First-principles data

| crystal | symmetry | system | functional | remark | result |
|---|---|---|---|---|---|
| Sc-doped wurtzite GaN with Sc on 25% of cation sites | - | biaxially strained (+2%) (0001) film, single Ga36Sc12N48 SQS, coherent polarization reversal through the layered hexagonal phase | GGA-PBEsol | - | ferroelectric polarization Ps along c, half of the total reversal 2P_s 111.7 μC/cm² |
| an isolated pair of neutral F and Nb atoms | - | lowest electronic state found, relative to the separate atoms | scalar-relativistic ωB97M-V | not checked against measurements | pair interaction energy at an interatomic distance of 0.5 Å 754.3 eV; pair interaction energy at an interatomic distance of 0.6 Å 424.6 eV; pair interaction energy at an interatomic distance of 0.7 Å 236.7 eV; pair interaction energy at an interatomic distance of 0.8 Å 133.6 eV; pair interaction energy at an interatomic distance of 0.9 Å 77.02 eV; pair interaction energy at an interatomic distance of 1 Å 44.77 eV |
| the gas-phase reaction GaH2(NEtMe) → GaH2 + NEtMe | - | - | ωB97M-V//PBE0-D3(BJ) | not checked against measurements | bond-breaking enthalpy at 298 K 331.5 kJ/mol; ΔrG (298 K, 1 bar) 279 kJ/mol; ΔrG (500 K, 1 bar) 245 kJ/mol; ΔrG (700 K, 1 bar) 211 kJ/mol |
| Cl_O defect in a-Ga-Zn-O (Ga/Zn = 1/5) | - | replacing O that was bonded to Zn at 1.96, 2.00, 2.02 and 2.03 Å, Fermi energy at the conduction band edge, with respect to ½Cl2 and ½O2 | r2SCAN meta-GGA | a learned potential made the glass; not checked against measurements; one site in one model; in a larger cell the conduction band may take its electrons; the ion has left its site, so it's more like an interstitial near a neutral vacancy | energy of formation for charge state -1 3.38 eV |
| gas-phase reaction ZrCl3(OiPr) → ZrHCl3 + Me2CO | - | - | transition-state theory on PBE0-D3(BJ) | not checked against measurements; the saddle lies below the separated products; a structure keeps a stray imaginary mode | log10 of the high-pressure-limit rate constant in s⁻¹ at 200 °C -10.5; log10 of the high-pressure-limit rate constant in s⁻¹ at 300 °C -5.4; log10 of the high-pressure-limit rate constant in s⁻¹ at 400 °C -2.0 |
| monoclinic hafnium zirconate (HfZrO4) | Pc, #7 | substitutional Zn impurity at the Hf site, ordered phase of the alloy, minimum-energy defect configuration at each q | DD-r²SCAN | not checked against measurements | lowest principal value of the force dipole tensor at defect charge q = -2, Fermi level at the top of the valence band (positive when it dilates the crystal) 0.0 eV; middle of the three eigenvalues of the elastic dipole P, charge state q = -2, Fermi level pinned at the VBM, P > 0 for expansion 5.5 eV; largest eigenvalue of the defect force-dipole tensor at charge -2, with the Fermi level at the valence band edge (positive when the defect expands the lattice) 7.7 eV |
| clean Mo(110) surface | - | Cl atom (in Cl3Hf; bonded to Hf, and to Mo of the surface; one of 2 alike) of the adsorbed product of the step HfCl4 → HfCl3* + Cl*, surface concentration Γ = 0.89 nm⁻² | r²SCAN ΔSCF on r²SCAN+rVV10 geometries | not checked against measurements; the product may have lower forms | Cl 2p3/2 binding energy shift relative to Cl bonded to Hf in gas-phase HfCl4 (work function of the adsorbate-free surface added) -2.30 eV; Cl 2p3/2 BE shift, initial-state part (adsorbate-free surface WF added, reference: Cl bonded to Hf in gas-phase HfCl4) 0.32 eV; screening term in ΔEB(Cl 2p3/2) relative to Hf-bound Cl in HfCl4(g), with the adsorbate-free work function φ added to the Fermi-referenced EB -2.62 eV |
| perovskite KTaO3 | - | (001) film at 0% biaxial strain, space group Pm-3m | GGA-PBEsol | not checked against measurements | strain energy E_strain relative to the zero-stress cell 0.0 meV per formula unit; mean of the two in-plane principal stresses (tension taken as positive) 0.0 GPa |
| gas-phase reaction CuCp(thf) → CuCp + THF | - | thf: tetrahydrofuran | PBE0-D3(BJ) | - | Cu-O bond length to the leaving ligand in the reactant 1.944 Å; total Mayer-Wiberg bond order to the leaving ligand 0.24; relaxed force constant of the bond that breaks 129 N/m; net Bader charge on the leaving group in the reactant 0.07 e; vertical bond dissociation energy, electronic energy only 130 kJ/mol |
| gas-phase reaction La(NEtMe)3 + NH3 → La(NH2)(NEtMe)2 + HNEtMe | - | - | transition-state theory on CCSD(T)//PBE0-D3(BJ) | not checked against measurements; the saddle lies below the separated products; the reactants first form a complex; the barrier from the reactants' complex may be much higher | log10 of the pseudo-first-order rate coefficient (s⁻¹) at 200 °C under 100 Pa of the co-reactant 6.5; log10 of the pseudo-first-order rate coefficient (s⁻¹) at 300 °C under 100 Pa of the co-reactant 5.8; log10 of the pseudo-first-order rate coefficient (s⁻¹) at 400 °C under 100 Pa of the co-reactant 5.3 |
| amorphous SiO2 surface with 4.1 OH groups per nm² | - | band of the O-H stretch of hydrogen-bonded OH bonded to Si (one mode per cell) at the reacting site before the step O-H* + (O)2HfCl2* → (O)3HfCl* + HCl (earlier: HfCl4 binds at O-H and loses Cl as HCl, then the grafted group loses Cl as HCl to another O-H), slab model with a cell area of 1.5 nm² | GGA-PBEsol | not checked against measurements; one small patch, and a learned potential made the glass | absolute IR intensity A per cell (E-field perpendicular to the surface) 160 km/mol |
| aqueous cleavage of the Ti-N bond of Ti(NH2)3-NHTi(NH2)3 (a cluster model of a nitrogen-rich nitride of Ti) by HF | - | microsolvated by 3 extra waters, 1 mol/L etchant, metal binds the entering ligand first | ωB97M-V/SMD//B3LYP-D4 | this method missed its lab check; the metal has fewer neighbors than in many solids, so may react far more easily than its film; the metal may hold too few waters; ωB97M-V's barriers on metals are below measured ones; forms with a further bridge, which can be much lower, were left out | gas-phase electronic component of the free-energy barrier at 25 °C -5.8 kJ/mol; ΔΔG‡_solv (continuum model, 25 °C) 58.5 kJ/mol; ZPE contribution to ΔG‡ at 25 °C -12.4 kJ/mol; thermal enthalpy term ΔH‡_therm of the Gibbs energy of activation at 25 °C 0.5 kJ/mol; entropy term (-TΔS) of the free energy barrier at 25 °C -0.1 kJ/mol |
| Y,Ta-codoped polar orthorhombic Hf0.5Zr0.5O2 (Pca2₁) with 6.25% Y and 6.25% Ta on the cation sites | - | (001) thin film under +2% biaxial strain, one quasirandom Hf14Zr14Y2Ta2O64 supercell | DFT-LDA | not checked against measurements | a lattice parameter 5.306 Å; b-axis lattice parameter 5.107 Å; c-axis lattice constant 4.958 Å |
| organosilicate glass (SiCOH) with CH3/Si = 2/3 (Si27C18O45H54 model) | - | reaction Si-O + HBr → Si-Br + H-O of one molecule with one Si-O bond, one 1.64 Å bond chosen for a low-energy final state, first coordination shell 3 O + 1 C around the attacked Si and 2 Si around the leaving O, whose bond angle is 134° | rev-vdW-DF2 on r²SCAN+rVV10 geometries | not checked against measurements; the glass is a bond-switching model | ΔE(free molecule + empty glass → pre-reaction complex) -0.07 eV |
| clean GaAs(110) surface | - | C atom (in C2H5; bonded to 3 H and C) of reacted ZnEt2 (split into C2H5Zn (on As) and C2H5 (on Ga)), surface concentration Γ = 0.74 nm⁻² | r²SCAN on r²SCAN+rVV10 geometries | other products may be lower | atoms-in-molecules (AIM) charge on C in the ground state 0.05 e; Bader charge of C with the core hole (hole charge included) -1.10 e; core-hole-induced increase in the adsorbate's Bader electron count (overestimates CT) 0.23 |
| polar o-phase (Pca21) HfO2 containing uncompensated O vacancies at a site concentration of 1.56% | - | epitaxially constrained to the polar phase's +2% biaxially strained (111) plane, in its own most stable orientation, Hf32O63 cell | GGA-PBEsol | not checked against measurements | minimum pseudocubic lattice parameter 5.059 Å; middle pseudocubic lattice parameter 5.066 Å; longest edge of the pseudocubic cell 5.272 Å |
| monoclinic indium gallium zinc oxide (InGaZnO4) | P2/m, #10 | complex formed by an O-site vacancy and Ga on the Zn site, ordered-cation cell, O site, neighbours 2 Ga + 2 Zn, d_avg = 1.99 Å, M = 1 μB (q = +2), M = 0 μB (q = +1), metastable at q = +2 | HISS | one charge is never the lowest (negative U); the pair isn't bound at some charges | mass-weighted structural difference ΔQ = (Σ mi ΔR_i²)^½ between charge states +2 and +1 5.14 amu^½ Å; ΔR_max between charge states +2 and +1 0.31 Å |
| β-Si3N4(0001) with 6.0 OH/nm² and 6.0 NH/nm² | - | reaction O-H* + Mo(NtBu)2(NMe2)2 → O-Mo(NtBu)2(NMe2)* + HNMe2 (Mo(NtBu)2(NMe2)2 = bis(tert-butylimido)bis(dimethylamido)molybdenum), 1.50 nm² surface unit cell, gas-phase pressure of 10 Pa | transition-state theory on HSE06-D3(BJ)//r²SCAN+rVV10 | r2SCAN+rVV10 missed its lab check on sticking probabilities; a lower path may exist; the saddle may be that of another motion; the slab has a lower form | log10 of the site-normalized net reaction rate in s⁻¹ at 150 °C, with competing channels neglected 4.2; log10 of the site-normalized net reaction rate in s⁻¹ at 250 °C, with competing channels neglected 4.1; log10 of the site-normalized net reaction rate in s⁻¹ at 350 °C, with competing channels neglected 3.4; log10 of the site-normalized net reaction rate in s⁻¹ at 450 °C, with competing channels neglected 2.4 |
| dissociation of RuF6 into RuF5 and F in the gas phase | - | - | ωB97M-V//ωB97X-D3(BJ) | not checked against measurements | bond strength (BDE, 0 K) 1.54 eV |
| loss of C2H4⁺ from gaseous Rh(C2H4)2⁺ to leave neutral Rh(C2H4) | - | - | ωB97M-V//ωB97X-D3(BJ) | not checked against measurements; a ground state's spin is unsure | 0 K dissociation energy 4.65 eV |
| a-Al2O3 on a-InGaZn4O7 | - | Zn atom (bonded to 3 O at 1.86 to 1.95 Å; 3.1 Å from the defect's centre; 1.6 Å into the amorphous InGaZn4O7 from the interface) at an O vacancy with 2 N in place of 2 O beside it (charge +3; spin moment 1 μB; 1.3 Å into the amorphous Al2O3 from the interface) in a stack | PBEsol ΔSCF on HSE06 geometries | atoms' shifts narrowly missed their lab check; one small model of the interface; the mean of any spin-split line; includes a wider rearrangement of the stack; atoms move off their sites | ΔBE(Zn 2p) vs. the interior mean of defect-free amorphous InGaZn4O7 1.18 eV |
| phosphorus on Sc sites in the Al3Sc(111) / N-terminated WC-type TaN(0001) coincidence interface | - | interfacial solute density of one atom per 0.87 nm², 1:4 surface cells in coincidence at 0°, TaN side strained by -1.6% and -1.6% | GGA-PBEsol | not checked against measurements; an idealized interface, with no sites tried inside the TaN | energy change on moving the solute from a substitutional site in bulk Al3Sc to the most stable segregation site -0.72 eV |
| alpha-titanium | - | - | rev-vdW-DF2 | - | maximum phonon frequency without LO-TO splitting 282 cm-1; ZPE 0.034 eV/atom; molar vibrational entropy at 298 K (per mole of formula units) 30.4 J/(mol K) |
| hydroxylated α-Al2O3(0001) slab carrying 15.3 bridging OH groups per square nanometer of surface | - | Ge atom (bonded to 4 F, and to O of the surface) of intact adsorbed GeF4, surface concentration Γ = 0.73 nm⁻² | r²SCAN on r²SCAN+rVV10 geometries | - | atoms-in-molecules (AIM) charge on Ge in the ground state 2.68 e |
| amorphous 2:2:1 indium-gallium-zinc oxide | - | metal atom (of those within 4 Å) whose 1s level changes most at interstitial H (charge +1) | HSE06 ΔSCF on r²SCAN geometries | not checked against measurements; a learned potential made the glass; without the cell's charged background, about 0.2 eV higher per unit of positive charge; some sites include a lasting rearrangement of the glass | shift in Zn 2p core-electron binding energy (ΔCEBE) from the Zn average of the film without defects, maximum of 10 zinc sites 0.72 eV |
| gaseous MoO(acac)2(OH)Cl | - | acac: acetylacetonate | ωB97X-D3(BJ) | - | total dipole moment 8.17 D |
| bond scission of adsorbed W(CH3)6 that gives W(CH3)5* and CH3* on Si-terminated WSi2(112) with the tetragonal crystal structure | - | - | harmonic transition-state theory on r²SCAN+rVV10//rev-vdW-DF2 | the same calculation in rev-vdW-DF2 missed its lab check on barriers | log₁₀ of the forward rate constant kf (s⁻¹) at 200 °C 12.3; log₁₀ of the forward rate constant kf (s⁻¹) at 300 °C 12.4; log₁₀ of the forward rate constant kf (s⁻¹) at 400 °C 12.5; log10(k_rev/s⁻¹) at 300 °C, per site at unit coverages -5.5; log10 γ at 300 °C, γ = reaction probability per gas-surface collision -0.1 |
| rutile titanium(IV) oxide | P42/mnm, #136 | Au interstitial | G₀W₀@r²SCAN + r²SCAN relaxation energies | a lower state may be missing; spin-orbit coupling matters here, and is left out; less sure for a partly filled d or f shell; the host's gap is unsure; not converged with the cell's size; not checked against measurements | transition level ε(+/3+) measured from the VBM 1.66 eV |
| adsorbed SiH2CH3 on the Ru/Si-terminated (110) surface of CsCl-type RuSi | - | - | rev-vdW-DF2 | - | d_min(Si–Ru), adsorbate Si to surface Ru 2.42 Å; d_min(H–Ru), adsorbate H to surface Ru 1.73 Å; d(C–H) in the adsorbate 1.10 Å; d(C–Si) in the adsorbate 1.89 Å; longest Si-H bond length in the adsorbate 1.73 Å |
| bond scission in SiH3* yielding SiH2* + H* on hexagonal MoSi2(10-11) terminated by Si atoms | - | - | harmonic transition-state theory on rev-vdW-DF2 | this method missed its lab check on barriers | log₁₀ of the forward rate constant kf (s⁻¹) at 200 °C 12.7; log₁₀ of the forward rate constant kf (s⁻¹) at 300 °C 12.7; log₁₀ of the forward rate constant kf (s⁻¹) at 400 °C 12.7; log10(k_rev/s⁻¹) at 300 °C, per site at unit coverages 8.7 |
| amorphous HfO2 with 6.7 F per nm² | - | etch step *HfF5 + *O + HF(g) + H2O(g) → *HfF5-F + *O-H + H2O(g) (HF splitting its H-F bond over HfF5 and O, with H2O as the proton's relay), at a site where one Hf atom starts bonded to F at 1.89, F at 2.06, F at 2.09, F at 2.15, F at 2.16, O at 1.96 Å, 1.19 nm² cell | transition-state theory on rev-vdW-DF2//r²SCAN+rVV10 | not checked against measurements; a barrierless path may exist; a higher saddle may lie on the way; a lower path may exist; one patch of a glass that a learned potential made; one site of one small amorphous model; the products lie above the transition state; the saddle may be that of another motion; the surface is metastable, as it has a lower form | log10 of the first-order rate constant in s⁻¹ for reaction of the adsorbed reactant at 25 °C -0.2; log10 of the first-order rate constant in s⁻¹ for reaction of the adsorbed reactant at 250 °C 5.7; log10 of the first-order rate constant in s⁻¹ for reaction of the adsorbed reactant at 600 °C 8.9 |
| Si0.5Ge0.5(100)-(2×1), with one H on each dimer atom | - | reaction Si-H* + SiH2Cl2 → Si-SiH2Cl* + HCl (ligand exchange on a hydrogen-ended surface), 1.22 nm² cell | rev-vdW-DF2//r²SCAN+rVV10 | not checked against measurements; one random arrangement of the alloy | E_ads before reaction (negative = bound) -0.27 eV; reaction energy after desorption of the gaseous product, relative to the separated reactants 0.57 eV; reaction energy from separated reactants to adsorbed products, before desorption 0.41 eV; product desorption energy 0.16 eV |